Simulation summary

formula & case & functional & remark & shortest bond length Cl-Pt (to the surface) [Å] & longest bond length Cl-Pt (to the surface) [Å] & height above the adsorbate-free surface's top heavy atom [Å] \\
\hline
bare Pt(111) & Cl atom (bonded to 3 Pt of the surface; one of 2 alike) of reacted Cl2 (split into 2 × Cl (on Pt)), coverage 0.94 per nm² & r2SCAN+rVV10 & other products may be lower & 2.46 & 2.49 & 1.8 \\